Simulation summary

r2SCAN run on Li (lithium) (Im-3m), substitutional hafnium dopant, 1 in every 54 substituted finished: energy of substitution = 2.42 eV
r2SCAN run on NbP (niobium phosphide) (I4₁md) finished: cell volume per atom = 16.0 Å³ per atom
PBE run on rhombohedral Bi (R-3m), (11-20) surface, 11.5 Å film finished: work function φ = 4.22 eV; vs experimental value: Bi (R-3m): work function = 4.22 eV (relatively uncertain value, photoemission)
PBE run on GaAl₃PSbAs₂ (Amm2) (remark: doubtful) finished: electron band mass = 0.12 m_e
LDA run on (100) In₃P₂Sb surface (I-4m2), film 8.6 angstroms in thickness finished: electron affinity χ = 4.30 eV
PBE+D3 run on Li3GaAl2O6 (C2/m), neutral Li vacancy (site 1 of 2), 36-atom cell, from the pure elements (remark: doubtful: it includes the strain energy of another functional's geometry) finished: E_form = 5.34 eV
PBE run on WMoSi₂ (P-6m2), neutral antisite silicon on the tungsten sublattice, 36-atom host supercell finished: electronic DOS in a window of about ±0.4 eV centered on the Fermi energy = 0.418 states/eV per atom
PBE run on NaLi₇O₄ (P-43m) (remark: doubtful: it includes the strain energy of another functional's geometry) finished: energy relative to the composition-weighted average of Na₂O and Li₂O in their Fm-3m forms = 64.50 meV atom⁻¹